DFT results

Q: What does HSE06-D3(BJ)//r²SCAN+rVV10 give for the reaction Si3H8(g) → Si2H5* + SiH3* (dissociative adsorption) at two bonded surface atoms (bare Si and bare Si) on otherwise H-covered Si(110) (1.25 nm² cell) (remark: r2SCAN+rVV10 missed its lab check on barriers; a lower path may exist)?
A: The activation barrier (from the adsorbed state) is 0.43 eV, the transition-state energy (relative to the separated reactants) is -0.41 eV, the reverse barrier is 2.41 eV and the overall barrier (largest rise from any state to a later one) is 0.43 eV.

Task: estimate the RPBE//r²SCAN+rVV10 result for the etch step (*O)3SiF + HCOOH(g) → (*O)2SiF(OCHO) + *OH (HCOOH breaking the Si-O back bond) on SiO<sub>2</sub>(101) surface in the α-cristobalite phase with a silanol number of 4.9 OH/nm² (single silanols) (1.63 nm² cell) (remark: r2SCAN+rVV10 missed its lab check on barriers).
Answer: activation barrier (from the adsorbed state) 1.70 eV, transition-state energy (relative to the separated reactants) 1.52 eV and reverse barrier 0.04 eV